amorphous phase of In-Ga-Zn-O with 5:1:6 cation stoichiometry, H atom (of a hydroxyl; nearest O at 0.971 and 2.13 Å; its O has Zn at 2.06 Å (which has 4 O), Zn at 2.31 Å (5 O), In at 2.42 Å (6 O)) at an O vacancy holding two H (charge +2; as one H on metal and a hydroxyl; the missing O was bonded to 4 Zn; nearest metals Zn at 1.9 Å, Zn at 1.9 Å, Zn at 2.0 Å, Zn at 2.0 Å and Ga at 3.6 Å) by r²SCAN (remark: such values missed their lab check, which had only other elements; a learned potential made the glass) → ²H QCC (C_Q) 0.283 MHz, electric field gradient asymmetry parameter 0.03
amorphous oxide of Ga and Zn in the atomic ratio 5:1, H atom (of a hydroxyl; nearest O at 0.997 and 1.68 Å; its O has Ga at 2.08 Å (which has 6 O), Zn at 2.08 Å (3 O), Ga at 2.18 Å (5 O)) at interstitial H (charge -1; as a hydroxyl; nearest metals Zn at 2.2 Å, Ga at 2.6 Å, Ga at 2.7 Å, Ga at 2.8 Å and Ga at 2.9 Å) by r²SCAN (remark: such values missed their lab check, which had only other elements; a learned potential made the glass; metals trap two of the electrons; includes a lasting rearrangement of the glass) → ²H QCC (C_Q) 0.200 MHz, electric field gradient asymmetry parameter 0.06
amorphous phase of In-Ga-Zn-O with 2:1:2 cation stoichiometry, H atom (neighbours Zn at 1.67 Å (which has 3 O), Zn at 1.68 Å (4 O); nearest O at 2.56 and 2.63 Å) at interstitial H (charge -1; as H on metal; nearest metals Zn at 1.7 Å, Zn at 1.7 Å, In at 3.2 Å, In at 3.2 Å and Zn at 3.5 Å) by HSE06 on r2SCAN geometries (remark: such values missed their lab check, which had only other elements; a learned potential made the glass; usually not the lowest form at this charge; the sign means little, as η is near 1) → ²H QCC (C_Q) 0.046 MHz, electric field gradient asymmetry parameter 0.94
amorphous oxide of Ga and Zn in the atomic ratio 1:5, H atom (of a hydroxyl; nearest O at 0.987 and 1.68 Å; its O has Ga at 1.84 Å (which has 4 O), Zn at 2.03 Å (4 O)) at interstitial H (charge +1; as a hydroxyl; nearest metals Zn at 2.3 Å, Zn at 2.4 Å, Zn at 2.4 Å, Ga at 2.6 Å and Zn at 3.1 Å) by HSE06 on r2SCAN geometries (remark: such values missed their lab check, which had only other elements; a learned potential made the glass; includes a lasting rearrangement of the glass) → ²H QCC (C_Q) 0.224 MHz, electric field gradient asymmetry parameter 0.09
amorphous phase of In-Ga-Zn-O with 2:3:1 cation stoichiometry, H atom (of a hydroxyl; nearest O at 0.969 and 2.46 Å; its O has Ga at 2.02 Å (which has 5 O), Ga at 2.04 Å (6 O), Ga at 2.23 Å (5 O)) at interstitial H (charge -1; as a hydroxyl; nearest metals Ga at 2.4 Å, Ga at 2.5 Å, In at 2.6 Å, Ga at 2.7 Å and In at 2.9 Å) by r²SCAN (remark: such values missed their lab check, which had only other elements; a learned potential made the glass; it may ionize in a larger cell; metals trap two of the electrons, and in HSE06 such forms are almost never as stable as charge +1) → ²H QCC (C_Q) 0.286 MHz, electric field gradient asymmetry parameter 0.08
amorphous phase of In-Ga-Zn-O with 1:1:4 cation stoichiometry, H atom (neighbours Zn at 1.75 Å (which has 3 O), Zn at 1.76 Å (3 O), Zn at 2.00 Å (2 O); nearest O at 2.79 and 2.86 Å) at an O vacancy holding one H (charge -1; as H on metal; the missing O was bonded to 1 In and 3 Zn; nearest metals Zn at 1.7 Å, Zn at 1.9 Å, Zn at 2.0 Å, In at 2.4 Å and Zn at 3.6 Å) by LAK on r2SCAN geometries (remark: such values missed their lab check, which had only other elements; a learned potential made the glass; it may ionize in a larger cell; metals trap two of the electrons, and in HSE06 such forms are almost never as stable as charge +1; includes a lasting rearrangement of the glass) → ²H QCC (C_Q) -0.033 MHz, electric field gradient asymmetry parameter 0.75
amorphous oxide of Ga and Zn in the atomic ratio 2:1, H atom (neighbours Zn at 1.73 Å (which has 3 O), Ga at 1.76 Å (4 O); nearest O at 2.48 and 2.51 Å) at an O vacancy with one H 2.8 Å away (charge -1; as H on metal; the missing O was bonded to 2 Ga and 1 Zn; the metals nearest to the vacant site are Ga at 1.5 Å, Ga at 1.5 Å, Zn at 2.6 Å, Ga at 3.5 Å and Zn at 3.5 Å) by HSE06 on r2SCAN geometries (remark: such values missed their lab check, which had only other elements; a learned potential made the glass; metals trap two of the electrons) → ²H QCC (C_Q) -0.036 MHz, electric field gradient asymmetry parameter 0.80
amorphous phase of In-Ga-Zn-O with 10:1:1 cation stoichiometry, H atom (of a hydroxyl; nearest O at 0.983 and 1.89 Å; its O has In at 2.25 Å (which has 6 O), In at 2.27 Å (6 O), In at 2.28 Å (6 O)) at interstitial H (charge +1; as a hydroxyl; nearest metals In at 2.8 Å, In at 2.9 Å, In at 2.9 Å, In at 3.0 Å and In at 3.0 Å) by LAK on r2SCAN geometries (remark: such values missed their lab check, which had only other elements; a learned potential made the glass; includes a lasting rearrangement of the glass) → ²H QCC (C_Q) 0.241 MHz, electric field gradient asymmetry parameter 0.00
amorphous oxide of In and Zn in the atomic ratio 1:3, H atom (of a hydroxyl; nearest O at 1.005 and 1.66 Å; its O has Zn at 2.04 Å (which has 4 O), Zn at 2.05 Å (4 O), In at 2.21 Å (6 O)) at interstitial H (charge +1; as a hydroxyl; nearest metals Zn at 2.3 Å, Zn at 2.4 Å, In at 2.7 Å, Zn at 2.9 Å and Zn at 3.2 Å) by r²SCAN (remark: such values missed their lab check, which had only other elements; a learned potential made the glass; includes a lasting rearrangement of the glass) → ²H QCC (C_Q) 0.185 MHz, electric field gradient asymmetry parameter 0.03
amorphous In-Ga oxide (In:Ga = 1:2), H atom (of a hydroxyl; nearest O at 0.978 and 2.08 Å; its O has Ga at 1.96 Å (which has 5 O), In at 2.17 Å (4 O)) at interstitial H (charge -1; as a hydroxyl; nearest metals Ga at 2.4 Å, In at 2.8 Å, Ga at 2.9 Å, Ga at 3.1 Å and Ga at 3.4 Å) by r²SCAN (remark: such values missed their lab check, which had only other elements; a learned potential made the glass; metals trap two of the electrons, and in HSE06 such forms are almost never as stable as charge +1) → ²H QCC (C_Q) 0.260 MHz, electric field gradient asymmetry parameter 0.07
amorphous phase of In-Ga-Zn-O with 4:1:1 cation stoichiometry, H atom (of a hydroxyl; nearest O at 0.979 and 2.02 Å; its O has Ga at 2.21 Å (which has 5 O), In at 2.22 Å (5 O), In at 2.32 Å (5 O)) at an O vacancy holding two H (charge +2; as one H on metal and a hydroxyl; the missing O was bonded to 3 In; nearest metals In at 2.1 Å, In at 2.1 Å, In at 2.2 Å, In at 3.0 Å and In at 3.5 Å) by r²SCAN (remark: such values missed their lab check, which had only other elements; a learned potential made the glass; the structure isn't a minimum in HSE06) → ²H QCC (C_Q) 0.257 MHz, electric field gradient asymmetry parameter 0.06
amorphous phase of In-Ga-Zn-O with 5:1:3 cation stoichiometry, H atom (of a hydroxyl; nearest O at 1.042 and 1.46 Å; its O has In at 2.12 Å (which has 5 O), In at 2.25 Å (6 O), In at 2.44 Å (6 O)) at interstitial H (charge +1; as a hydroxyl; nearest metals In at 2.6 Å, In at 2.6 Å, In at 2.7 Å, In at 2.7 Å and In at 2.8 Å) by HSE06 on r2SCAN geometries (remark: such values missed their lab check, which had only other elements; a learned potential made the glass) → ²H QCC (C_Q) 0.111 MHz, electric field gradient asymmetry parameter 0.11
amorphous In-Ga-Zn oxide (In:Ga:Zn = 2:1:3), H atom (neighbours Zn at 1.67 Å (which has 4 O), Zn at 1.78 Å (4 O), Zn at 2.18 Å (4 O); nearest O at 2.40 and 2.44 Å) at an O vacancy with one H 2.6 Å away (charge -1; as H on metal; the missing O was bonded to 3 In and 1 Zn; the metals nearest to the vacant site are In at 1.8 Å, Zn at 2.3 Å, In at 2.3 Å, In at 2.6 Å and Zn at 2.8 Å) by HSE06 on r2SCAN geometries (remark: such values missed their lab check, which had only other elements; a learned potential made the glass; it may ionize in a larger cell; metals trap two of the electrons, and in HSE06 such forms are almost never as stable as charge +1) → ²H QCC (C_Q) 0.048 MHz, electric field gradient asymmetry parameter 0.78
amorphous In-Zn oxide (In:Zn = 1:1), H atom (of a hydroxyl; nearest O at 1.001 and 1.60 Å; its O has Zn at 2.01 Å (which has 3 O), In at 2.17 Å (5 O)) at an O vacancy holding two H (charge +2; as one H on metal and a hydroxyl; the missing O was bonded to 3 In and 1 Zn; nearest metals Zn at 1.8 Å, In at 2.2 Å, In at 2.3 Å, In at 2.8 Å and In at 3.0 Å) by r²SCAN (remark: such values missed their lab check, which had only other elements; a learned potential made the glass) → ²H QCC (C_Q) 0.189 MHz, electric field gradient asymmetry parameter 0.07
amorphous oxide of Ga and Zn in the atomic ratio 1:1, H atom (neighbours Ga at 1.67 Å (which has 4 O), Zn at 1.76 Å (3 O); nearest O at 2.61 and 2.62 Å) at an O vacancy holding two H (charge 0; as two H on metals; the missing O was bonded to 2 Ga and 1 Zn; nearest metals Ga at 1.8 Å, Zn at 2.0 Å, Zn at 3.0 Å, Zn at 3.1 Å and Ga at 3.2 Å) by LAK on r2SCAN geometries (remark: such values missed their lab check, which had only other elements; a learned potential made the glass; includes a lasting rearrangement of the glass) → ²H QCC (C_Q) 0.080 MHz, electric field gradient asymmetry parameter 0.14
amorphous oxide of In and Ga in the atomic ratio 2:1, H atom (of a hydroxyl; nearest O at 0.978 and 2.09 Å; its O has In at 2.11 Å (which has 5 O), Ga at 2.18 Å (5 O), In at 2.29 Å (5 O)) at interstitial H (charge -1; as a hydroxyl; nearest metals Ga at 2.5 Å, In at 2.6 Å, In at 2.7 Å, Ga at 2.8 Å and In at 3.5 Å) by HSE06 on r2SCAN geometries (remark: such values missed their lab check, which had only other elements; a learned potential made the glass; it may ionize in a larger cell; metals trap two of the electrons, and in HSE06 such forms are almost never as stable as charge +1) → ²H QCC (C_Q) 0.258 MHz, electric field gradient asymmetry parameter 0.05
amorphous oxide of In and Ga in the atomic ratio 1:1, H atom (neighbours In at 1.76 Å (which has 5 O); nearest O at 2.65 and 2.67 Å) at interstitial H (charge -1; as H on metal; nearest metals In at 1.8 Å, Ga at 2.9 Å, Ga at 3.0 Å, Ga at 3.2 Å and Ga at 3.3 Å) by r²SCAN (remark: such values missed their lab check, which had only other elements; a learned potential made the glass; usually not the lowest form at this charge) → ²H QCC (C_Q) 0.055 MHz, electric field gradient asymmetry parameter 0.10
amorphous oxide of In and Zn in the atomic ratio 1:2, H atom (neighbours Zn at 1.64 Å (which has 3 O), Zn at 1.73 Å (3 O); nearest O at 2.56 and 2.69 Å) at an O vacancy with one H 3.9 Å away (charge -1; as H on metal; the missing O was bonded to 1 In and 3 Zn; the metals nearest to the vacant site are In at 1.7 Å, Zn at 1.8 Å, In at 2.4 Å, In at 2.5 Å and Zn at 3.2 Å) by LAK on r2SCAN geometries (remark: such values missed their lab check, which had only other elements; a learned potential made the glass; it may ionize in a larger cell; metals trap two of the electrons, and in HSE06 such forms are almost never as stable as charge +1; includes a lasting rearrangement of the glass; the sign means little, as η is near 1) → ²H QCC (C_Q) 0.045 MHz, electric field gradient asymmetry parameter 0.92
amorphous oxide of In and Zn in the atomic ratio 5:1, H atom (of a hydroxyl; nearest O at 0.988 and 2.61 Å; its O has Zn at 2.02 Å (which has 4 O), In at 2.19 Å (5 O), In at 2.35 Å (6 O); H at 1.46 Å) at two interstitial H from a split H2 (charge 0; as one H on metal and a hydroxyl; the metals nearest to either H are In at 1.8 Å, Zn at 2.3 Å, In at 2.6 Å, In at 2.8 Å and In at 3.2 Å) by HSE06 on r2SCAN geometries (remark: such values missed their lab check, which had only other elements; a learned potential made the glass) → ²H QCC (C_Q) 0.231 MHz, electric field gradient asymmetry parameter 0.03
amorphous In-Zn oxide (In:Zn = 1:5), H atom (neighbours Zn at 1.58 Å (which has 3 O), Zn at 1.81 Å (4 O), Zn at 2.16 Å (4 O); nearest O at 2.40 and 2.67 Å) at interstitial H (charge -1; as H on metal; nearest metals Zn at 1.6 Å, Zn at 1.8 Å, Zn at 2.2 Å, Zn at 3.3 Å and Zn at 3.3 Å) by LAK on r2SCAN geometries (remark: such values missed their lab check, which had only other elements; a learned potential made the glass; usually not the lowest form at this charge; includes a lasting rearrangement of the glass) → ²H QCC (C_Q) 0.060 MHz, electric field gradient asymmetry parameter 0.58
amorphous In-Ga-Zn oxide (In:Ga:Zn = 1:2:1), H atom (of a hydroxyl; nearest O at 0.985 and 1.80 Å; its O has Ga at 1.93 Å (which has 4 O), Zn at 1.98 Å (4 O), In at 2.43 Å (6 O)) at an O vacancy holding two H (charge +2; as one H on metal and a hydroxyl; the missing O was bonded to 2 Ga and 1 Zn; nearest metals Ga at 1.6 Å, Zn at 2.7 Å, Ga at 2.8 Å, Ga at 2.8 Å and Ga at 3.1 Å) by r²SCAN (remark: such values missed their lab check, which had only other elements; a learned potential made the glass) → ²H QCC (C_Q) 0.234 MHz, electric field gradient asymmetry parameter 0.03
a-InGaZnO4 cooled at a rate of 3 × 10¹² K/s, H atom (of a hydroxyl; nearest O at 0.972 and 2.20 Å; its O has Ga at 1.94 Å (which has 5 O), In at 2.29 Å (6 O), In at 2.62 Å (6 O)) at interstitial H (charge +1; as a hydroxyl; nearest metals Ga at 2.5 Å, In at 2.7 Å, Ga at 2.9 Å, In at 3.1 Å and Zn at 3.1 Å) by HSE06 on r2SCAN geometries (remark: such values missed their lab check, which had only other elements; a learned potential made the glass) → ²H QCC (C_Q) 0.283 MHz, electric field gradient asymmetry parameter 0.07
amorphous In-Ga oxide (In:Ga = 3:1), H atom (of a hydroxyl; nearest O at 0.979 and 1.98 Å; its O has In at 2.16 Å (which has 5 O), In at 2.36 Å (7 O), In at 2.47 Å (6 O)) at interstitial H (charge +1; as a hydroxyl; nearest metals In at 2.7 Å, In at 2.7 Å, In at 2.8 Å, In at 2.9 Å and In at 3.0 Å) by r²SCAN (remark: such values missed their lab check, which had only other elements; a learned potential made the glass; includes a lasting rearrangement of the glass) → ²H QCC (C_Q) 0.252 MHz, electric field gradient asymmetry parameter 0.05
amorphous In-Ga oxide (In:Ga = 1:5), H atom (of a hydroxyl; nearest O at 0.980 and 1.88 Å; its O has Ga at 1.82 Å (which has 4 O), Ga at 2.05 Å (6 O)) at interstitial H (charge -1; as a hydroxyl; nearest metals Ga at 2.3 Å, Ga at 2.6 Å, In at 2.7 Å, Ga at 2.8 Å and Ga at 3.1 Å) by HSE06 on r2SCAN geometries (remark: such values missed their lab check, which had only other elements; a learned potential made the glass; metals trap two of the electrons, and in HSE06 such forms are almost never as stable as charge +1) → ²H QCC (C_Q) 0.249 MHz, electric field gradient asymmetry parameter 0.04